First-principles data

With DFT (r2SCAN), we obtain for a Ga atom (bonded to 4 O; to 5 O without the defect; 2.14 Å from the defect) at an O vacancy (charge +2; the missing O was bonded to 2 Ga and 2 Zn; nearest metals Ga at 2.1 Å, Zn at 2.2 Å, Zn at 2.3 Å, Ga at 2.3 Å and In at 3.4 Å) in amorphous InGaZnO4 (cooled at 3 K/ps) (remark: such values missed their lab check; a learned potential made the glass) a ⁷¹Ga C_Q of 21.6 MHz and a ηQ of 0.40.